Calculated properties

compound  space group  system  method  remark  result
amorphous indium gallium zinc oxide with an atomic ratio of In:Ga:Zn = 5:1:3  -  O atom (neighbours Ga at 1.81 Å (which has 4 O), Zn at 1.94 Å (4 O), In at 2.27 Å (5 O); 2.98 Å from the defect) at an O vacancy (charge +1; the missing O was bonded to 4 In; nearest metals In at 2.0 Å, In at 2.0 Å, In at 2.3 Å, In at 3.6 Å and In at 3.7 Å)  HSE06 on r2SCAN geometries  not checked against measurements; a learned potential made the glass; it may ionize in a larger cell; this form is never the stable one in HSE06  A_iso(¹⁷O) -52.7 MHz; principal ¹⁷O hyperfine coupling constant of smallest magnitude -44.1 MHz; oxygen-17 principal hyperfine parameter A of intermediate magnitude -44.4 MHz; ¹⁷O hyperfine principal value (largest in magnitude) -69.6 MHz
4H-SiC  P63mc  Cu on Si's site, on the hexagonal site of Si, net spin 2 μB at charge +1 and 3 μB at charge 0  r2SCAN + one-dimensional multiphonon theory with HSE06 coupling  the spin is unsure; one charge would lose its carrier to a band; such values missed their lab check badly, and real capture can be far faster  direct nonradiative multiphonon hole capture cross section at T = 300 K, initial charge state 0 2.1e-15 cm²
a-InGaZnO₄ at a low density of 4.75 g/cm³  -  Zn atom (bonded to 4 O; 3.02 Å from the defect) at interstitial H (charge +1; as a hydroxyl; nearest metals In at 2.6 Å, In at 2.6 Å, Zn at 2.8 Å, In at 2.8 Å and Zn at 3.0 Å)  DFT-r2SCAN  such values missed their lab check; a learned potential made the glass  ⁶⁷Zn quadrupole coupling C_Q (eQV_zz/h) -36.3 MHz; η (EFG) 0.49
S interstitial inside the layer of free-standing monolayer 2H-MoS₂  -  -  dielectric-dependent range-separated hybrid r2SCAN  the same atoms are lower as another defect; such values missed their lab check  (2+/1+) double donor level above the valence band 0.32 eV; (2+/1+) double donor level below the conduction band 2.43 eV; (+2/+1) charge transition level relative to the vacuum level -6.34 eV; (1+/0) donor level above the valence band 0.96 eV; (1+/0) donor level below the conduction band 1.80 eV; (+1/0) charge transition level relative to the vacuum level -5.70 eV
clean NiAl(110)  -  O atom (bonded to 2 Al and Ni of the surface) of adsorbed atomic O, adsorbed at a surface density of 1.08 × 10¹⁴ per cm²  r2SCAN on r2SCAN+rVV10 geometries  -  Bader effective charge of oxygen in the ground state -1.51 e; net Bader charge of the core-ionized oxygen atom, core-hole charge included -0.96 e; gain in QTAIM electron population of the adsorbate due to the core hole (exaggerates the charge transfer) 0.44
(0001) surface of β-Si₃N₄ with NH₂ and NH coverages of 6.0 and 6.0 nm⁻²  -  C atom (in C5H5Mg; bonded to H and 2 C; one of 3 alike) of the adsorbed product of the step N-H* + MgCp2 → N-Mg(C5H5)* + CpH, adsorbed at a surface density of 0.67 × 10¹⁴ per cm²  PBEsol ΔSCF on r2SCAN+rVV10 geometries  not checked against measurements; the product may have lower forms  ΔBE(C 1s) vs. C bonded to H, 2 C and Mg in MgCp2(g) -2.34 eV
adsorbed cyclo[C(C(CH₂)(CH₃))CHCHC(CH₃)CHCH] on the Ru(101̄1) surface  -  -  optB88-vdW//rev-vdW-DF2  the same calculation in rev-vdW-DF2 missed its lab check  E_ads (negative if bound) -3.93 eV; formation energy (reference species: CH₄(g), H₂(g)) 5.92 eV
clean (101) facet of anatase-phase TiO₂  -  ordered monolayer of the phosphonic acid C8H19O3P (R-PO(OH)2 → RPO3H* + H*, R = octyl, H* on a surface anion), surface density 2.58 molecules per nm², 1 in each cell  optB88-vdW on rev-vdW-DF2 geometries  this kind of calculation missed its lab check; such changes were mostly too negative  work function change upon coating (vacuum level shift, no band bending) -1.35 eV
amorphous SiO₂ with 4.1 OH per 100 Å² of surface  -  reaction O-H* + Hf(OtBu)4 → O-Hf(OtBu)3* + tBuOH (Hf(OtBu)4 = tetrakis(tert-butoxo)hafnium) at a full inhibitor layer of acetic acid (bound by AcOH + OH* → C2H3O2* + H2O; 3.4 per nm²), simulation cell cross-section 1.45 nm²  HSE06-D3(BJ)//r2SCAN+rVV10  not checked against measurements; one patch of a glass that a learned potential made; the separated products may be too high; the slab has a lower form  reaction energy from the separated reactants to the separated products -0.60 eV
gaseous MoCl4(OH)⁺  -  cation of: tetrachloro(hydroxo)molybdenum  ωB97M-V//ωB97X-D3(BJ)  -  lowest-energy spin multiplicity 1
otherwise H-passivated (110) surface of Ge  -  band of the twist of SiH2 bonded to C and Ge (mixed with the rock of CH3 bonded to Si; one mode per cell) at the reacting site after the step SiH3CH3(g) → SiH2CH3* + H* (at two bonded surface atoms (bare Ge and bare Ge)), supercell cross-section 1.4 nm²  rev-vdW-DF2  not checked against measurements; the product may have lower forms  IR intensity per cell from the dynamic dipole normal to the surface 0.4 km/mol
formation of Ge(OH)₃(OC(O)(CH₃)) and Ge(OH)₄ from Ge(OH)₃(OGe(OH)₃) and CH₃COOH in water  -  undissociated species, c = 1 mol/L, pure H2O as implicit solvent only  r2SCAN-D4/SMD//B3LYP-D4  checked against only a few measurements  G(products) − G(reactants) at 25 °C 4.2 kJ mol⁻¹
periclase (MgO)  -  magnesium monovacancy (V_Mg), defects of charge -2 at 1×10²⁰ cm⁻³, 300 K, single-mode relaxation time approximation, no scattering by free electrons or holes  HSE06 (partly with r2SCAN force constants) + T-matrix and Boltzmann transport  the same calculation in r2SCAN missed its lab check on dopants that give free carriers; the defect's scattering is probably a little low; the change in the bonds probably reaches beyond the atoms calculated; a lower structure may have been missed; this charge state may not be the stable one  50% accumulation frequency of the lattice thermal conductivity 5.5 THz; phonon mean free path at 50% cumulative thermal conductivity 34 nm
amorphous La2O3 on amorphous SiO2  -  O atom (bonded to 4 La at 2.23 to 2.73 Å; 1.6 Å into the amorphous La2O3 from the interface) in a stack  DFT-HSE06  one small model of the interface  ground-state IAO charge of O -0.72 e
gaseous TiCl⁻  -  triplet, anion of: titanium monochloride  ωB97X-D3(BJ)  -  r(Ti-Cl) 2.372 angstrom
H_i defect in amorphous In-Ga-Zn oxide, cation ratio In:Ga:Zn = 1:2:1  -  charge: -1, H–Ga bond: 1.65 Å, H–In bond: 2.07 Å, nearest O to H: 2.84 Å  DFT-r2SCAN  a learned potential made the glass; this method's wavenumbers just missed their lab check  maximum harmonic vibrational wavenumber of H 1599 cm⁻¹; Bader charge of the hydrogen atom -0.46 e
the gas-phase reaction Ti(N(CH3)2)4 + cyclo[CH2SiH2CH2SiH2] → Ti(CH2SiH2CH2SiH2N(CH3)2)(N(CH3)2)3  -  second reactant: a molecular model of a carbosilane ring of two Si; surface modeled: a low-k organosilicate  ωB97M-V//ωB97X-D3(BJ)  not checked against measurements  heat of reaction ΔH at 298 K -67.8 kJ mol⁻¹; reaction free energy ΔG at 100 °C and 1 bar -1.9 kJ mol⁻¹; reaction free energy ΔG at 200 °C and 1 bar 16.2 kJ mol⁻¹; reaction free energy ΔG at 300 °C and 1 bar 34.2 kJ mol⁻¹; reaction free energy ΔG at 400 °C and 1 bar 52.1 kJ mol⁻¹
cleavage of the Si–N bond of the silicon nitride cluster model Si(NH₂)₃-N(SiH₃)₂ by NH₃ in aqueous solution  -  3 extra explicit H2O, [etchant] = 1 M, associative pathway  ωB97M-V/SMD//B3LYP-D4  this method missed its lab check; the change with temperature is unreliable; ωB97M-V's Si-N barriers are far below those from measured etch rates  effective activation Gibbs energy at 80 °C (maximum rise above the lowest preceding minimum, reactants included) 129.9 kJ mol⁻¹; log10 of the reaction rate per bond in 1/s from the Eyring equation at 80 °C with 1 M etchant -6.3
RuSi  Pm3̄m, No. 221  isolated [100] nanowire with a diameter of 0.93 nm, made, 16 atoms per unit cell, composition Ru₈Si₈, T = 300 K, transport along the wire axis  RPBE on rescaled r2SCAN geometries  not checked against measurements; functionals differ widely on its moments; its moments gain little, and may vanish with more k-points  ballistic quantum conductance at ΔE_F = -0.2 eV 7.95 G₀; ballistic quantum conductance at ΔE_F = -0.1 eV 8.81 G₀; ballistic quantum conductance at ΔE_F = +0.1 eV 5.43 G₀; ballistic quantum conductance at ΔE_F = +0.2 eV 6.47 G₀
bare Cu(111) surface  -  reaction HfCp(NMe2)3 → C11H22HfN3* + H* (by C-H scission; HfCp(NMe2)3 = (cyclopentadienyl)tris(dimethylamido)hafnium) at a full inhibitor layer of methanesulfonic acid (bound by MeSO3H → CH3SO3* + ½ H2; 5.4 per nm²), less one molecule per cell,, at a gas pressure of 10 Pa, in a 1.48 nm² simulation cell  transition-state theory on r2SCAN+rVV10  not checked against measurements; an unconfirmed saddle; assumes that the H is carried off; the inhibitors move aside, over an unknown barrier; the reference layer relaxed to a lower form; with estimated vibrations  log10(r_net / s⁻¹) per site at 150 °C, competing reactions neglected 0.8; log10(r_net / s⁻¹) per site at 250 °C, competing reactions neglected 0.2; log10(r_net / s⁻¹) per site at 350 °C, competing reactions neglected -0.2
Al3Ti  I4/mmm  Al on Ti's site, D022 structure  PBEsol + dilute-defect thermodynamics with r2SCAN vibrations  not checked against measurements  lg c_d at thermal equilibrium, 400 °C, stoichiometric material, c_d per lattice site -9.3; log10 of the equilibrium defect concentration per lattice site at 400 °C with 0.2 at.% excess Al -2.7; log10 of the equilibrium defect concentration per lattice site at 400 °C with 0.2 at.% excess Ti -15.9
25 cation% Sc-doped layered hexagonal AlN (buckling suppressed, dopants filling complete columns parallel to c)  -  Al₃₆Sc₁₂N₄₈ periodic cell, no epitaxial constraint, relaxed lattice  HSE06 on r2SCAN+rVV10 geometries  not checked against measurements  VBO vs. wurtzite phase, anion-site alignment 1.42 eV; ΔE_c relative to wurtzite (anion-aligned) -0.69 eV
isolated neutral In–Xe diatomic system  -  lowest-energy state found, with respect to the isolated atoms  scalar-relativistic CCSD(T)  not checked against measurements  pair potential V(r) at r = 1.2 Å 134.8 eV; pair potential V(r) at r = 1.3 Å 91.57 eV; pair potential V(r) at r = 1.4 Å 63.55 eV; pair potential V(r) at r = 1.5 Å 44.80 eV; pair potential V(r) at r = 1.6 Å 31.91 eV; pair potential V(r) at r = 1.8 Å 16.49 eV
Ti(CH₃)Cl₃(ad) + H(ad) → TiCl₃(ad) + CH₄(ad) on TiSi₂(021) (C49 phase, Si termination, a < c < b)  -  -  harmonic transition-state theory on rev-vdW-DF2  this method missed its lab check on barriers; a lower minimum lies just before the saddle; DFT didn't follow the whole path  log10 of the forward reaction rate per site in s⁻¹ at unit coverages and 200 °C 9.1; log10 of the forward reaction rate per site in s⁻¹ at unit coverages and 300 °C 9.5; log10 of the forward reaction rate per site in s⁻¹ at unit coverages and 400 °C 9.7
polar Pca2₁ phase of HfO₂ with 3.12 cat.% Ca and compensating vacancies on 1.56% of O sites  -  (111) film, +2% biaxial strain, Hf₃₁CaO₆₃ SQS cell, single domain, axis 1 = long axis, axis 3 ∥ P (fluorite reference)  DFT-PBEsol  not checked against measurements  elastic stiffness C11 298 GPa; elastic stiffness C22 365 GPa; elastic stiffness C33 368 GPa; elastic stiffness C23 115 GPa; elastic stiffness C13 86 GPa; elastic stiffness C12 112 GPa
F⁻-assisted Si–O hydrolysis step in the aqueous etching of SiO₂ (modeled by the SiF₃-OSi(OH)₃ cluster)  -  3 extra explicit H2O, [etchant] = 1 M, associative pathway  r2SCAN-D4/SMD//B3LYP-D4  this method missed its lab check; the vibrations don't confirm a saddle  Gibbs energy of the Si–O cleavage/H-transfer transition state TS2 at 25 °C relative to the reactants at infinite separation 9.1 kJ mol⁻¹
SiH₂I₂* -> SiHI₂* + H* on δ-Ni₂Si(100) with Ni termination, in the b < a < c setting  -  -  harmonic transition-state theory on optB88-vdW//rev-vdW-DF2  the same calculation in rev-vdW-DF2 missed its lab check on barriers; it probably has a faster way to split  common logarithm of the rate constant of the back reaction in s⁻¹ per site, at 300 °C and unit coverages 9.1; reactive sticking coefficient at 300 °C (log10) 0.0
monoclinic HfO₂  -  Feᵢ, charge +1, spin 3/2, about Ci symmetry, nucleus: Hf with 7 O at 2.04 to 2.24 Å, 3.8 Å from the atom with the most spin, mean of 2 alike  DD-PBE0 on HSE06 geometries  hardly checked against measurements for such a metal; the isotropic part lacks core polarization  Hf-177 isotropic HFCC 1.84 MHz; axial part (A∥ − A_iso)/2 of the ¹⁷⁷Hf hyperfine tensor 0.20 MHz
a-HfO₂-coated a-InGa₃Zn₂O₈  -  Ga atom (bonded to 5 O at 1.82 to 2.03 Å; 4.1 Å from the defect's centre; 2.2 Å into the amorphous InGa3Zn2O8 from the interface) at C on O's site with added H (charge +4; spin moment 1 μB; 1.0 Å into the amorphous InGa3Zn2O8 from the interface) in a stack  HSE06 ΔSCF  atoms' shifts narrowly missed their lab check; one small model of the interface; the mean of any spin-split line; includes a wider rearrangement of the stack; atoms move off their sites; a lower structure may be missing  Ga 2p CLS vs. the same atom with the defect absent 0.52 eV
clean (100) surface of silicon with p(2×2) ordering of buckled dimers  -  surface Si atom (bonded to 3 Si, and to Pt of the adsorbate; 0.2 Å below the adsorbate-free surface's top heavy atom) beside intact adsorbed Pt(MeCp)Me3, adsorbed at a surface density of 0.85 × 10¹⁴ per cm²  r2SCAN ΔSCF on r2SCAN+rVV10 geometries  its lab check passed, but had no case like this; partly dissociated, with a bond stretched by over 18%; at best metastable, as a reacted form is lower  Si 2p3/2 binding energy (referenced to the vacuum level of the adsorbate-free surface, calibrated to one measured line) 103.87 eV; E_B(Si 2p3/2) − E_B(substrate Si 2p3/2) -0.38 eV; initial-state contribution to the substrate-referenced silicon 2p3/2 binding-energy shift -0.39 eV; Si 2p3/2 XPS shift due to final-state effects, measured from the substrate's own peak 0.01 eV
isolated neutral Cl–Ir diatomic system  -  lowest-energy spin-unrestricted solution found  scalar-relativistic r2SCAN  -  2M_S at R = 1.3 Å 2; 2M_S at R = 1.4 Å 2; 2M_S at R = 1.5 Å 2; 2M_S at R = 1.6 Å 2; 2M_S at R = 1.8 Å 2; 2M_S at R = 2 Å 2
isolated slab with 6 metal-atom layers built from bulk P42/nmc ZrO₂ in the (101) orientation  -  indexed on a 3.6 × 3.6 × 5.2 Å cell, 1×2 cell, bare, doped with 2 Y for Zr and 1 O vacancy per 91 Å² cell, dopants in the middle layers  r2SCAN+rVV10  not checked against measurements; the k-mesh can miss a band edge  ionisation energy I measured to the upper of the slab's two vacuum levels 7.27 eV; ionization energy of the surface with the lower vacuum level 7.05 eV; higher-vacuum-level-side electron affinity 2.90 eV; E_vac − E_CBM on the side where the vacuum level is lower 2.69 eV; calculated E_gap (counting any surface states) 4.4 eV